* amorphous SiO2 with 4.1 OH/nm², trimethylaluminium adsorbed, supercell area 1.45 nm², p_gas = 10 Pa: transition-state theory on optB88-vdW//r²SCAN+rVV10 (remark: not checked against measurements; one patch of a glass that a learned potential made; the slab has a lower form) log₁₀ of the equilibrium fractional surface coverage of the undissociated molecule at 250 °C, reactions excluded -4.3